First-principles data

double perovskite Cs2NaScCl6 (Fm-3m) by GGA-PBEsol -> νH 0.261, speed of sound (longitudinal, polycrystalline) 3.501 km/s, aggregate shear-wave velocity VS 1.990 km/s, Debye temperature (elastic) 216.2 K
AlHf₃ (Pm3̄n, no. 223) by AM05 -> νH 0.278, speed of sound (longitudinal, polycrystalline) 4.117 km/s, aggregate shear-wave velocity VS 2.282 km/s, Debye temperature (elastic) 279.1 K
Mg6PbO8 (Fm-3m) by r²SCAN -> νH 0.221, speed of sound (longitudinal, polycrystalline) 7.154 km/s, aggregate shear-wave velocity VS 4.281 km/s, Debye temperature (elastic) 642.0 K
HfCu4Cd (F-43m) by r²SCAN -> νH 0.286, speed of sound (longitudinal, polycrystalline) 4.796 km/s, aggregate shear-wave velocity VS 2.626 km/s, Debye temperature (elastic) 360.9 K
TaK₂Br₆ (Fm3̄m, no. 225) by GGA-PBEsol -> νH 0.288, speed of sound (longitudinal, polycrystalline) 2.370 km/s, aggregate shear-wave velocity VS 1.292 km/s, Debye temperature (elastic) 137.1 K
V (Pm-3n) by r²SCAN -> νH 0.399, speed of sound (longitudinal, polycrystalline) 6.355 km/s, aggregate shear-wave velocity VS 2.611 km/s, Debye temperature (elastic) 368.9 K [experimental value: V (Im-3m): Poisson's ratio = 0.365 (isotropic mean value), longitudinal speed of sound = 6 km/s (polycrystal, 293 K); V (bcc, Im-3m): transverse speed of sound = 2805 m/s, or 2.805 km/s (polycrystal); V (phase not stated): Debye temperature = 380 K (mostly from low-temperature calorimetry)]
Xe (Fm3̄m, no. 225) by HSE06+D3 -> νH 0.279
Na₉AsTe₃ (Pm3̄m, no. 221) by GGA-PBEsol -> νH 0.244, speed of sound (longitudinal, polycrystalline) 3.634 km/s, aggregate shear-wave velocity VS 2.115 km/s, Debye temperature (elastic) 227.6 K